Simulation summary

| crystal | space group | functional | result |
|---|---|---|---|
| Cs₃LaCl₆ | Fm-3m | r2SCAN0 | magnetic moment 0.00 μB/atom |
| RbHg₂F₆ | P4/mmm | r²SCAN | density 5.84 g/cm³; energy above competing phases 28 meV/atom; cohesive energy 2.56 eV/atom; states at Fermi level 0.26 per eV per atom |